DFT results

* the reaction CH3O* → CH3* + O* on Si-terminated PtSi(011) (axes b < a < c): rev-vdW-DF2 C-O bond length in the transition state (breaking bond) 2.12 Å, magnitude of the imaginary frequency at the transition state in the rigid-slab approximation 602 cm⁻¹, net atomic Bader charges summed over the adsorbate in the transition state -1.04 e, zero-point energy contribution to the forward activation barrier -0.08 eV
* CH₃C(CH)O(ads) → CH₃CCH(ads) + O(ads) on NiSi(111) with mixed Ni/Si termination: rev-vdW-DF2 C-O bond length in the transition state (breaking bond) 1.81 Å, magnitude of the imaginary frequency at the transition state in the rigid-slab approximation 375 cm⁻¹, net atomic Bader charges summed over the adsorbate in the transition state -2.49 e, zero-point energy contribution to the forward activation barrier -0.06 eV